First-principles data

Ni3FePt4 (P4/mmm)
functional: r2SCAN meta-GGA
density of states within about 0.2 eV of the Fermi level: 0.945 states/eV per atom
spin polarisation near the Fermi level: -64.33 %
shear modulus (Hill average): 97.34 GPa
Young's modulus (Hill average): 255.9 GPa
elastic constant C11: 380.9 GPa
elastic constant C12: 137.7 GPa

H4Hg2N2BrCl (Pmm2)
functional: r2SCAN meta-GGA
volume: 16.1 Å³/atom

K2PbSnGeS4 (Cm)
functional: r2SCAN meta-GGA
mean distance from the S site to its first shell of neighbours: 2.827 Å

Mn2FePtPd2 (P4mm)
functional: MACE-MPA-0 (machine-learned potential)
remark: not the ground state
shear modulus (Hill average): 62.02 GPa
Young's modulus (Hill average): 164.5 GPa
elastic constant C11: 220.1 GPa
elastic constant C12: 93.24 GPa
elastic constant C13: 148.2 GPa
elastic constant C33: 220.3 GPa